Compound	Case	Functional	Remark	Result
CH<sub>3</sub>CH* on Si-terminated NiSi<sub>2</sub>(111)	-	rev-vdW-DF2	-	shortest C–Si bond length between adsorbate and surface 1.83 Å; shortest C–Ni bond length between adsorbate and surface 2.17 Å; length of the C–H bond in the adsorbed state 1.10 Å; length of the C–C bond in the adsorbed state 1.51 Å
cyclo[CH2CH2CH2CH2CHCH] adsorbed on Si-terminated C49-TiSi2(021) (axes a < c < b)	-	rev-vdW-DF2	-	shortest C–Si bond length between adsorbate and surface 1.94 Å; maximum C–C bond distance in the adsorbate 1.56 Å
CH<sub>2</sub>NH<sub>2</sub>* on Si-terminated CoSi<sub>2</sub>(111)	-	rev-vdW-DF2	-	shortest C–Si bond length between adsorbate and surface 1.92 Å; shortest N–Co bond length between adsorbate and surface 2.10 Å; length of the C–H bond in the adsorbed state 1.10 Å; length of the C–N bond in the adsorbed state 1.49 Å; length of the N–H bond in the adsorbed state 1.03 Å
CCNH2 adsorbed on Ni/Si-terminated NiSi(111)	-	rev-vdW-DF2	-	shortest C–Si bond length between adsorbate and surface 1.88 Å; shortest C–Ni bond length between adsorbate and surface 2.14 Å; length of the C–C bond in the adsorbed state 1.43 Å; length of the C–N bond in the adsorbed state 1.33 Å; length of the N–H bond in the adsorbed state 1.02 Å
CH adsorbed on Si-terminated tetragonal MoSi2(112) precovered with 7.3 Si per nm²	1.24 nm² cell	rev-vdW-DF2	the search may have missed a lower arrangement of the layer	shortest C–Si bond length between adsorbate and surface 1.84 Å; length of the C–H bond in the adsorbed state 1.10 Å
CNH<sub>2</sub>/TiSi(210) adsorption system (Si-terminated surface, crystal axes chosen so that b < c < a)	-	rev-vdW-DF2	-	shortest C–Si bond length between adsorbate and surface 1.89 Å; shortest C–Ti bond length between adsorbate and surface 2.04 Å; shortest N–Ti bond length between adsorbate and surface 2.21 Å; length of the C–N bond in the adsorbed state 1.42 Å; length of the N–H bond in the adsorbed state 1.02 Å
CH<sub>3</sub>CH<sub>2</sub>CH<sub>2</sub>* on Si-terminated PtSi(011) (setting with b < a < c)	-	rev-vdW-DF2	-	shortest C–Si bond length between adsorbate and surface 1.89 Å; length of the C–C bond in the adsorbed state 1.53 Å
CHOH* on Si-terminated TaSi<sub>2</sub>(10-12)	-	rev-vdW-DF2	the surface itself rearranges	shortest C–Si bond length between adsorbate and surface 1.89 Å; shortest C–Ta bond length between adsorbate and surface 2.44 Å; shortest O–Ta bond length between adsorbate and surface 2.16 Å; length of the C–H bond in the adsorbed state 1.10 Å; length of the C–O bond in the adsorbed state 1.47 Å; length of the O–H bond in the adsorbed state 1.00 Å
cyclo[C(CHCH<sub>2</sub>)CHCHCHCH] adsorbate on the Si-terminated IrSi(011) facet (axes b < a < c)	-	rev-vdW-DF2	-	shortest C–Si bond length between adsorbate and surface 1.91 Å; shortest C–Ir bond length between adsorbate and surface 2.22 Å; maximum C–C bond distance in the adsorbate 1.54 Å